Computed values

[r²SCAN's bands fitted to HSE06's (with spin-orbit coupling)] Cu2Ta4O11 (copper tantalum oxide) [C2/c, no. 15]: bandgap of the input band structure (HSE06 with SOC) = 2.47 eV
[phonons at Γ and the response to a field (r²SCAN)] CdIn2GeN4 [Pmn21], temperature: 300, bands: hse06, carriers: holes, doping: 19: ε_static as supplied to AMSET = 12.5, effective polar-optical-phonon (POP) energy = 66 meV
[r²SCAN+U] spinel MgIn2O4 [Fd-3m]: four-phonon scattering fraction for heat-carrying modes at 300 K from the Boltzmann transport equation with r2SCAN+U = 4.2 %
[DFT-HSE06] ScSbS3 [Pnma]: mean atomic volume = 23.7 Å³/atom